Relaxed structures from a DFT study of these cases:
- Mo(CO)6 adsorbed on bare Cu(100)
- the reaction Mo(CO)6 → Mo(CO)5* + CO* on bare Cu(100)

They can include metastable forms and reference structures, such as a clean host or a free molecule. Learned potentials proposed many of the starting structures, and made any amorphous part.

A slab (C6Cu64MoO6), relaxed in r2SCAN+rVV10 with the first 32 atoms held:
77
Lattice="10.07 0 0 0 10.07 0 0 0 27.5" pbc="T T F"
Cu 1.259 1.259 6
Cu 3.776 1.259 6
Cu 6.294 1.259 6
Cu 8.811 1.259 6
Cu 1.259 3.776 6
Cu 3.776 3.776 6
Cu 6.294 3.776 6
Cu 8.811 3.776 6
Cu 1.259 6.294 6
Cu 3.776 6.294 6
Cu 6.294 6.294 6
Cu 8.811 6.294 6
Cu 1.259 8.811 6
Cu 3.776 8.811 6
Cu 6.294 8.811 6
Cu 8.811 8.811 6
Cu 0 0 7.78
Cu 2.518 0 7.78
Cu 5.035 0 7.78
Cu 7.552 0 7.78
Cu 0 2.518 7.78
Cu 2.518 2.518 7.78
Cu 5.035 2.518 7.78
Cu 7.552 2.518 7.78
Cu 0 5.035 7.78
Cu 2.518 5.035 7.78
Cu 5.035 5.035 7.78
Cu 7.552 5.035 7.78
Cu 0 7.552 7.78
Cu 2.518 7.552 7.78
Cu 5.035 7.552 7.78
Cu 7.552 7.552 7.78
Cu 1.258 1.26 9.579
Cu 3.776 1.258 9.576
Cu 6.292 1.258 9.575
Cu 8.812 1.259 9.578
Cu 1.26 3.774 9.577
Cu 3.778 3.778 9.58
Cu 6.291 3.778 9.578
Cu 8.812 3.773 9.575
Cu 1.26 6.296 9.577
Cu 3.779 6.292 9.58
Cu 6.291 6.292 9.578
Cu 8.813 6.297 9.576
Cu 1.258 8.81 9.579
Cu 3.776 8.812 9.576
Cu 6.292 8.812 9.575
Cu 8.812 8.811 9.578
Cu 0 0 11.309
Cu 2.518 0 11.313
Cu 5.035 0 11.315
Cu 7.551 0 11.312
Cu 0 2.518 11.32
Cu 2.52 2.518 11.313
Cu 5.034 2.513 11.314
Cu 7.545 2.518 11.306
Cu 0.003 5.035 11.303
Cu 2.514 5.035 11.312
Cu 5.037 5.035 11.323
Cu 7.564 5.035 11.307
Cu 0 7.551 11.321
Cu 2.521 7.552 11.313
Cu 5.035 7.558 11.313
Cu 7.545 7.552 11.306
O 9.636 2.681 14.194
O 5.534 5.064 14.209
O 9.683 7.381 14.182
C 9.133 3.547 14.745
C 6.544 5.06 14.745
C 9.162 6.526 14.735
Mo 8.276 5.049 15.856
C 7.456 6.511 17.044
C 7.426 3.614 17.056
C 9.942 5.036 17.055
O 6.959 2.82 17.729
O 0.791 5.028 17.731
O 7.007 7.323 17.708

A slab (C6Cu64MoO6), relaxed in r2SCAN+rVV10 with the first 32 atoms held:
77
Lattice="10.07 0 0 0 10.07 0 0 0 27.5" pbc="T T F"
Cu 1.259 1.259 6
Cu 3.776 1.259 6
Cu 6.294 1.259 6
Cu 8.811 1.259 6
Cu 1.259 3.776 6
Cu 3.776 3.776 6
Cu 6.294 3.776 6
Cu 8.811 3.776 6
Cu 1.259 6.294 6
Cu 3.776 6.294 6
Cu 6.294 6.294 6
Cu 8.811 6.294 6
Cu 1.259 8.811 6
Cu 3.776 8.811 6
Cu 6.294 8.811 6
Cu 8.811 8.811 6
Cu 0 0 7.78
Cu 2.518 0 7.78
Cu 5.035 0 7.78
Cu 7.552 0 7.78
Cu 0 2.518 7.78
Cu 2.518 2.518 7.78
Cu 5.035 2.518 7.78
Cu 7.552 2.518 7.78
Cu 0 5.035 7.78
Cu 2.518 5.035 7.78
Cu 5.035 5.035 7.78
Cu 7.552 5.035 7.78
Cu 0 7.552 7.78
Cu 2.518 7.552 7.78
Cu 5.035 7.552 7.78
Cu 7.552 7.552 7.78
Cu 1.259 3.776 9.473
Cu 1.259 1.246 9.592
Cu 3.75 1.253 9.599
Cu 6.294 1.27 9.559
Cu 8.838 1.254 9.598
Cu 3.775 3.777 9.564
Cu 6.294 3.776 9.566
Cu 8.813 3.777 9.563
Cu 1.259 6.306 9.592
Cu 3.749 6.298 9.6
Cu 6.293 6.283 9.559
Cu 8.838 6.299 9.599
Cu 1.259 8.811 9.636
Cu 3.753 8.811 9.587
Cu 6.294 8.811 9.554
Cu 8.834 8.811 9.587
Cu 5.035 2.522 11.295
Cu 7.553 2.522 11.295
Cu 0.01 2.551 11.335
Cu 2.508 2.55 11.335
Cu 0.01 5.002 11.337
Cu 2.507 5.002 11.337
Cu 5.035 5.03 11.295
Cu 7.553 5.031 11.295
Cu 5.061 7.556 11.284
Cu 7.526 7.556 11.284
Cu 5.061 10.067 11.284
Cu 7.526 10.067 11.283
Cu 2.543 0.028 11.419
Cu 10.044 0.028 11.419
Cu 2.543 7.524 11.419
Cu 10.044 7.525 11.419
C 1.258 3.778 12.514
Mo 1.258 8.812 13.438
C 2.705 0.192 13.665
C 9.882 0.192 13.666
O 1.258 3.776 13.698
C 2.705 7.363 13.666
C 9.882 7.361 13.665
O 3.464 0.956 14.084
O 9.122 0.956 14.084
O 3.466 6.599 14.083
O 9.123 6.596 14.082
C 1.259 8.811 15.433
O 1.26 8.812 16.575

A slab (C6Cu64MoO6), relaxed in r2SCAN+rVV10 with the first 32 atoms held:
77
Lattice="10.07 0 0 0 10.07 0 0 0 27.5" pbc="T T F"
Cu 1.259 1.259 6
Cu 3.776 1.259 6
Cu 6.294 1.259 6
Cu 8.811 1.259 6
Cu 1.259 3.776 6
Cu 3.776 3.776 6
Cu 6.294 3.776 6
Cu 8.811 3.776 6
Cu 1.259 6.294 6
Cu 3.776 6.294 6
Cu 6.294 6.294 6
Cu 8.811 6.294 6
Cu 1.259 8.811 6
Cu 3.776 8.811 6
Cu 6.294 8.811 6
Cu 8.811 8.811 6
Cu 0 0 7.78
Cu 2.518 0 7.78
Cu 5.035 0 7.78
Cu 7.552 0 7.78
Cu 0 2.518 7.78
Cu 2.518 2.518 7.78
Cu 5.035 2.518 7.78
Cu 7.552 2.518 7.78
Cu 0 5.035 7.78
Cu 2.518 5.035 7.78
Cu 5.035 5.035 7.78
Cu 7.552 5.035 7.78
Cu 0 7.552 7.78
Cu 2.518 7.552 7.78
Cu 5.035 7.552 7.78
Cu 7.552 7.552 7.78
Cu 1.257 1.26 9.58
Cu 3.775 1.256 9.576
Cu 6.293 1.256 9.575
Cu 8.814 1.261 9.578
Cu 1.257 3.775 9.58
Cu 3.776 3.779 9.578
Cu 6.292 3.779 9.577
Cu 8.814 3.775 9.578
Cu 1.26 6.295 9.576
Cu 3.777 6.293 9.58
Cu 6.293 6.293 9.579
Cu 8.813 6.295 9.574
Cu 1.259 8.811 9.577
Cu 3.776 8.812 9.579
Cu 6.294 8.811 9.578
Cu 8.813 8.811 9.575
Cu 2.516 0 11.314
Cu 5.034 0.001 11.317
Cu 7.56 0.001 11.307
Cu 2.522 2.517 11.312
Cu 5.032 2.514 11.304
Cu 7.543 2.518 11.308
Cu 10.068 2.517 11.322
Cu 0.001 5.042 11.311
Cu 2.514 5.035 11.312
Cu 5.035 5.034 11.322
Cu 7.561 5.035 11.305
Cu 0 7.553 11.315
Cu 2.517 7.553 11.314
Cu 5.035 7.554 11.31
Cu 7.555 7.552 11.312
Cu 0.001 10.066 11.314
O 5.411 4.833 14.143
O 9.697 2.714 14.18
O 5.739 0.146 14.261
C 8.692 2.688 14.726
C 5.992 4.022 14.703
C 6.194 1.053 14.787
Mo 6.973 2.631 15.852
C 7.721 4.176 16.981
C 7.909 1.286 17.093
C 5.32 2.562 17.068
O 8.131 5.035 17.61
O 8.422 0.547 17.794
O 4.408 2.521 17.753

A slab (C6Cu64MoO6), relaxed in r2SCAN+rVV10 with the first 32 atoms held:
77
Lattice="10.07 0 0 0 10.07 0 0 0 27.5" pbc="T T F"
Cu 1.259 1.259 6
Cu 3.776 1.259 6
Cu 6.294 1.259 6
Cu 8.811 1.259 6
Cu 1.259 3.776 6
Cu 3.776 3.776 6
Cu 6.294 3.776 6
Cu 8.811 3.776 6
Cu 1.259 6.294 6
Cu 3.776 6.294 6
Cu 6.294 6.294 6
Cu 8.811 6.294 6
Cu 1.259 8.811 6
Cu 3.776 8.811 6
Cu 6.294 8.811 6
Cu 8.811 8.811 6
Cu 0 0 7.78
Cu 2.518 0 7.78
Cu 5.035 0 7.78
Cu 7.552 0 7.78
Cu 0 2.518 7.78
Cu 2.518 2.518 7.78
Cu 5.035 2.518 7.78
Cu 7.552 2.518 7.78
Cu 0 5.035 7.78
Cu 2.518 5.035 7.78
Cu 5.035 5.035 7.78
Cu 7.552 5.035 7.78
Cu 0 7.552 7.78
Cu 2.518 7.552 7.78
Cu 5.035 7.552 7.78
Cu 7.552 7.552 7.78
Cu 3.769 8.791 9.507
Cu 1.276 1.234 9.571
Cu 8.809 1.247 9.552
Cu 3.79 1.258 9.556
Cu 6.288 1.259 9.574
Cu 1.249 3.783 9.582
Cu 3.752 3.797 9.577
Cu 6.287 3.792 9.565
Cu 8.809 3.796 9.586
Cu 1.261 6.291 9.623
Cu 3.76 6.313 9.592
Cu 6.277 6.319 9.592
Cu 8.818 6.294 9.597
Cu 1.279 8.781 9.596
Cu 6.292 8.827 9.561
Cu 8.849 8.784 9.592
Cu 0.016 0.007 11.297
Cu 5.064 0.049 11.347
Cu 2.525 2.468 11.285
Cu 7.549 2.5 11.286
Cu 10.054 2.482 11.265
Cu 5.035 2.558 11.288
Cu 7.48 5.027 11.328
Cu 5.006 5.075 11.299
Cu 7.544 7.579 11.289
Cu 2.555 10.046 11.323
Cu 7.569 10.066 11.294
Cu 2.515 4.998 11.389
Cu 10.021 5.007 11.391
Cu 0.041 7.557 11.438
Cu 5.04 7.623 11.376
Cu 2.555 7.524 11.468
C 3.857 9.016 12.545
C 9.314 5.377 13.451
Mo 1.181 6.009 13.573
C 1.852 4.086 13.691
O 8.212 5.057 13.671
C 0.618 7.985 13.739
O 3.812 9.099 13.724
O 2.225 3.018 13.925
C 3.131 6.383 14.129
O 0.359 9.064 14.056
O 4.189 6.4 14.562
C 0.805 5.897 15.524
O 0.565 5.827 16.64

A slab (C6Cu64MoO6), relaxed in r2SCAN+rVV10 with the first 32 atoms held:
77
Lattice="10.07 0 0 0 10.07 0 0 0 27.5" pbc="T T F"
Cu 1.259 1.259 6
Cu 3.776 1.259 6
Cu 6.294 1.259 6
Cu 8.811 1.259 6
Cu 1.259 3.776 6
Cu 3.776 3.776 6
Cu 6.294 3.776 6
Cu 8.811 3.776 6
Cu 1.259 6.294 6
Cu 3.776 6.294 6
Cu 6.294 6.294 6
Cu 8.811 6.294 6
Cu 1.259 8.811 6
Cu 3.776 8.811 6
Cu 6.294 8.811 6
Cu 8.811 8.811 6
Cu 0 0 7.78
Cu 2.518 0 7.78
Cu 5.035 0 7.78
Cu 7.552 0 7.78
Cu 0 2.518 7.78
Cu 2.518 2.518 7.78
Cu 5.035 2.518 7.78
Cu 7.552 2.518 7.78
Cu 0 5.035 7.78
Cu 2.518 5.035 7.78
Cu 5.035 5.035 7.78
Cu 7.552 5.035 7.78
Cu 0 7.552 7.78
Cu 2.518 7.552 7.78
Cu 5.035 7.552 7.78
Cu 7.552 7.552 7.78
Cu 1.259 6.293 9.473
Cu 1.259 1.259 9.636
Cu 3.753 1.259 9.587
Cu 6.294 1.259 9.555
Cu 8.834 1.259 9.586
Cu 1.259 3.764 9.592
Cu 3.75 3.771 9.6
Cu 6.294 3.787 9.559
Cu 8.838 3.772 9.599
Cu 3.775 6.293 9.564
Cu 6.294 6.294 9.566
Cu 8.812 6.294 9.563
Cu 1.259 8.824 9.591
Cu 3.75 8.816 9.599
Cu 6.294 8.8 9.559
Cu 8.838 8.816 9.598
Cu 5.061 0.003 11.284
Cu 7.527 0.003 11.284
Cu 5.061 2.514 11.284
Cu 7.526 2.515 11.284
Cu 5.035 5.039 11.295
Cu 7.553 5.04 11.295
Cu 0.011 5.069 11.338
Cu 2.507 5.068 11.337
Cu 0.01 7.52 11.336
Cu 2.507 7.519 11.336
Cu 5.034 7.548 11.295
Cu 7.553 7.548 11.295
Cu 2.543 2.545 11.42
Cu 10.044 2.546 11.419
Cu 2.543 10.041 11.418
Cu 10.044 10.042 11.417
C 1.257 6.294 12.514
Mo 1.258 1.256 13.438
C 2.706 2.706 13.665
C 9.885 2.71 13.666
O 1.258 6.299 13.698
C 2.705 9.876 13.664
C 9.881 9.877 13.666
O 3.466 3.47 14.082
O 9.129 3.477 14.083
O 3.466 9.113 14.081
O 9.12 9.113 14.082
C 1.259 1.256 15.433
O 1.259 1.255 16.575

A slab (C6Cu64MoO6), relaxed in r2SCAN+rVV10 with the first 32 atoms held:
77
Lattice="10.07 0 0 0 10.07 0 0 0 27.5" pbc="T T F"
Cu 1.259 1.259 6
Cu 3.776 1.259 6
Cu 6.294 1.259 6
Cu 8.811 1.259 6
Cu 1.259 3.776 6
Cu 3.776 3.776 6
Cu 6.294 3.776 6
Cu 8.811 3.776 6
Cu 1.259 6.294 6
Cu 3.776 6.294 6
Cu 6.294 6.294 6
Cu 8.811 6.294 6
Cu 1.259 8.811 6
Cu 3.776 8.811 6
Cu 6.294 8.811 6
Cu 8.811 8.811 6
Cu 0 0 7.78
Cu 2.518 0 7.78
Cu 5.035 0 7.78
Cu 7.552 0 7.78
Cu 0 2.518 7.78
Cu 2.518 2.518 7.78
Cu 5.035 2.518 7.78
Cu 7.552 2.518 7.78
Cu 0 5.035 7.78
Cu 2.518 5.035 7.78
Cu 5.035 5.035 7.78
Cu 7.552 5.035 7.78
Cu 0 7.552 7.78
Cu 2.518 7.552 7.78
Cu 5.035 7.552 7.78
Cu 7.552 7.552 7.78
Cu 6.288 6.313 9.506
Cu 1.258 1.238 9.585
Cu 6.266 1.24 9.581
Cu 8.803 1.243 9.562
Cu 3.768 1.254 9.586
Cu 1.256 3.79 9.55
Cu 3.796 3.799 9.573
Cu 6.305 3.775 9.56
Cu 8.806 3.777 9.573
Cu 1.296 6.321 9.593
Cu 3.796 6.325 9.595
Cu 8.81 6.278 9.562
Cu 1.266 8.81 9.595
Cu 3.779 8.815 9.623
Cu 6.276 8.793 9.591
Cu 8.794 8.784 9.589
Cu 9.999 0.008 11.322
Cu 7.559 2.477 11.286
Cu 10.066 2.533 11.284
Cu 2.495 2.555 11.262
Cu 5.046 2.575 11.304
Cu 0.017 5.038 11.295
Cu 2.534 5.03 11.296
Cu 7.581 4.987 11.345
Cu 5.071 5.064 11.322
Cu 10.063 7.527 11.291
Cu 7.527 10.029 11.297
Cu 2.463 0.025 11.393
Cu 5.035 0.032 11.393
Cu 2.561 7.549 11.437
Cu 7.558 7.483 11.377
Cu 5.073 7.579 11.472
C 6.373 6.099 12.542
C 1.774 9.744 13.451
C 4.422 0.936 13.587
Mo 3.71 9.1 13.57
O 6.331 6.004 13.719
O 0.679 10.067 13.692
O 4.813 2.012 13.771
C 3.126 7.132 13.778
O 2.86 6.056 14.096
C 5.643 8.705 14.171
O 6.69 8.677 14.627
C 3.336 9.306 15.516
O 3.098 9.441 16.626

A slab (C6Cu64MoO6), relaxed in r2SCAN+rVV10 with the first 32 atoms held:
77
Lattice="10.07 0 0 0 10.07 0 0 0 27.5" pbc="T T F"
Cu 1.259 1.259 6
Cu 3.776 1.259 6
Cu 6.294 1.259 6
Cu 8.811 1.259 6
Cu 1.259 3.776 6
Cu 3.776 3.776 6
Cu 6.294 3.776 6
Cu 8.811 3.776 6
Cu 1.259 6.294 6
Cu 3.776 6.294 6
Cu 6.294 6.294 6
Cu 8.811 6.294 6
Cu 1.259 8.811 6
Cu 3.776 8.811 6
Cu 6.294 8.811 6
Cu 8.811 8.811 6
Cu 0 0 7.78
Cu 2.518 0 7.78
Cu 5.035 0 7.78
Cu 7.552 0 7.78
Cu 0 2.518 7.78
Cu 2.518 2.518 7.78
Cu 5.035 2.518 7.78
Cu 7.552 2.518 7.78
Cu 0 5.035 7.78
Cu 2.518 5.035 7.78
Cu 5.035 5.035 7.78
Cu 7.552 5.035 7.78
Cu 0 7.552 7.78
Cu 2.518 7.552 7.78
Cu 5.035 7.552 7.78
Cu 7.552 7.552 7.78
Cu 1.253 3.767 9.548
Cu 1.242 1.249 9.609
Cu 3.751 1.238 9.586
Cu 6.294 1.266 9.555
Cu 8.841 1.257 9.612
Cu 3.785 3.774 9.553
Cu 6.298 3.776 9.567
Cu 8.812 3.766 9.56
Cu 1.261 6.308 9.583
Cu 3.769 6.315 9.578
Cu 6.293 6.288 9.554
Cu 8.829 6.302 9.58
Cu 1.258 8.813 9.636
Cu 3.754 8.812 9.589
Cu 6.292 8.813 9.553
Cu 8.829 8.815 9.583
Cu 5.049 0.001 11.286
Cu 7.515 0.003 11.287
Cu 2.542 2.545 11.287
Cu 5.037 2.515 11.292
Cu 7.53 2.52 11.301
Cu 0.004 5.018 11.292
Cu 2.525 5.016 11.263
Cu 5.037 5.029 11.289
Cu 7.55 5.041 11.283
Cu 5.071 7.556 11.286
Cu 7.536 7.559 11.278
Cu 2.522 0.026 11.43
Cu 10.065 2.536 11.395
Cu 2.558 7.527 11.412
Cu 10.048 7.508 11.404
Cu 10.026 10.058 11.433
C 0.213 3.045 13.143
Mo 1.25 8.749 13.447
C 2.827 7.435 13.649
C 2.516 0.296 13.658
C 10.028 7.165 13.663
C 9.668 9.945 13.688
O 8.743 0.433 14.099
O 3.144 1.174 14.074
O 9.351 6.319 14.066
O 3.651 6.737 14.061
O 0.369 3.316 14.241
C 1.292 8.752 15.442
O 1.317 8.752 16.584

A slab (C6Cu64MoO6), relaxed in r2SCAN+rVV10 with the first 32 atoms held:
77
Lattice="10.07 0 0 0 10.07 0 0 0 27.5" pbc="T T F"
Cu 1.259 1.259 6
Cu 3.776 1.259 6
Cu 6.294 1.259 6
Cu 8.811 1.259 6
Cu 1.259 3.776 6
Cu 3.776 3.776 6
Cu 6.294 3.776 6
Cu 8.811 3.776 6
Cu 1.259 6.294 6
Cu 3.776 6.294 6
Cu 6.294 6.294 6
Cu 8.811 6.294 6
Cu 1.259 8.811 6
Cu 3.776 8.811 6
Cu 6.294 8.811 6
Cu 8.811 8.811 6
Cu 0 0 7.78
Cu 2.518 0 7.78
Cu 5.035 0 7.78
Cu 7.552 0 7.78
Cu 0 2.518 7.78
Cu 2.518 2.518 7.78
Cu 5.035 2.518 7.78
Cu 7.552 2.518 7.78
Cu 0 5.035 7.78
Cu 2.518 5.035 7.78
Cu 5.035 5.035 7.78
Cu 7.552 5.035 7.78
Cu 0 7.552 7.78
Cu 2.518 7.552 7.78
Cu 5.035 7.552 7.78
Cu 7.552 7.552 7.78
Cu 1.252 3.766 9.549
Cu 1.242 1.249 9.609
Cu 3.751 1.239 9.585
Cu 6.294 1.266 9.555
Cu 8.841 1.257 9.612
Cu 3.785 3.774 9.553
Cu 6.298 3.776 9.567
Cu 8.812 3.766 9.561
Cu 1.262 6.309 9.583
Cu 3.769 6.315 9.578
Cu 6.293 6.288 9.554
Cu 8.828 6.303 9.58
Cu 1.258 8.813 9.636
Cu 3.753 8.812 9.589
Cu 6.292 8.813 9.553
Cu 8.829 8.815 9.583
Cu 5.047 0.001 11.285
Cu 7.514 0.003 11.287
Cu 2.543 2.546 11.288
Cu 5.038 2.515 11.292
Cu 7.53 2.52 11.301
Cu 0.004 5.019 11.291
Cu 2.524 5.016 11.263
Cu 5.036 5.028 11.289
Cu 7.55 5.041 11.283
Cu 5.072 7.556 11.287
Cu 7.536 7.559 11.278
Cu 2.521 0.027 11.429
Cu 10.067 2.536 11.398
Cu 2.56 7.528 11.411
Cu 10.049 7.507 11.404
Cu 10.025 10.057 11.434
C 0.188 3.021 13.156
Mo 1.254 8.748 13.443
C 2.84 7.443 13.641
C 2.513 0.3 13.654
C 10.042 7.157 13.66
C 9.665 9.934 13.686
O 8.735 0.414 14.097
O 3.138 1.181 14.071
O 9.373 6.304 14.064
O 3.673 6.754 14.052
O 0.328 3.28 14.258
C 1.297 8.748 15.436
O 1.322 8.746 16.578
